Calculated properties

Task: estimate the mBEEF result for the (110) surface of MgMnAu2 (P4/mmm) (6.8 Å film) (remark: doubtful).
Answer: spin polarization P close to the Fermi level -28.85 %

Task: estimate the HSE result for the neutral Co vacancy (VCo) in Nb2Co3Cu (No. 166) (24-atom supercell).
Answer: spin polarization P close to the Fermi level 4.38 % and largest local magnetic moment (spin contribution) 2.045 Bohr magnetons